Calculated properties

- (111)-oriented cubic Pt3Yb surface [Pm-3m, #221], 4.7 Å film: r2SCAN (remark: doubtful) density of states within about 0.2 eV of the Fermi level 4.394 states/eV per atom
- rhombohedral dysprosium oxyfluoride: OFR2 volume 13 Å³/atom
- cubic Sn6SiO8 [F-43m, #216]: r2SCAN+rVV10 (remark: doubtful: it includes the strain energy of another functional's geometry) formation energy -1.7 eV/atom
- AuO [C2/c], neutral Au vacancy (next to 2 O), 32-atom cell, O-rich: r2SCAN formation energy 0.4 eV
- tetragonal MoW6Nb [P4/mmm, #123], Vac_{Mo}⁰ center, 32-atom cell: r2SCAN mean outward shift of the defect site's first shell of neighbours -0.027 Å, largest shift of a host atom 0.027 Å
- monoclinic CoGe2 (cobalt digermanide) [C2/m, #12], (100) slab, 10.8 Å film: LDA (remark: doubtful: it includes the strain energy of another functional's geometry) surface energy 1.4 J/m2
- Sr2AgCu3P4 [P-4m2]: TASK density of states within about 0.4 eV of the Fermi level 0.325 states/eV per atom
- tetragonal Al3Ru2 [I4/mmm, #139], Fe_{Al} center (next to 6 Al and 8 Ru), 1 in 15: r2SCAN lattice constant a 3.074 Å, lattice constant c 14.28 Å, mean distance from the doped site to its 14 nearest neighbours 2.779 Å, change in volume per atom -0.188 %
- orthorhombic NbCa2N3 [Cmc21, #36], Vac_{Ca}⁰ center, 36-atom cell, from the pure elements: MACE-MPA-0 (machine-learned potential) formation energy 5.0 eV
- SbVO4 [P21/c]: PBEsol (remark: not the ground state) lattice constant a 5.540 Å, lattice constant b 4.623 Å, lattice constant c 5.580 Å, density 5.942 g/cm³, mean distance to the nearest neighbour 1.987 Å, β of the conventional cell 112.2 °; vs lab value: SbVO4 (P42/mnm): density = 5980 kg/m³
- (110)-oriented tetragonal RhMnZr2 surface [P4/mmm, #123], 4.5 Å film: r2SCAN (remark: doubtful: a missing or small moment may come from starting with too little spin, or none) density of states within about 0.2 eV of the Fermi level 0.858 states/eV per atom
- InS [R-3m]: OFR2 hole mass (harmonic mean over directions) 0.366 m_e
- RbYTl2Cl6 [R3], neutral Y interstitial, 30-atom cell: r2SCAN net spin moment of the cell 0.997 μB, largest spin moment on one atom 0.264 μB
- orthorhombic Br4I3Cl [Imm2, #44]: rev-vdW-DF2 (remark: doubtful) hole mass (harmonic mean over directions) 1.467 m_e
- NpB12 [Fm-3m], (001) surface, 7.4 Å film: r2SCAN work function 5.2 eV
- chalcopyrite AgGaS2 [I-42d], Ge substituting for Ag, 1 in 8: LAK (remark: doubtful: it includes the strain energy of another functional's geometry) substitution energy 2.6 eV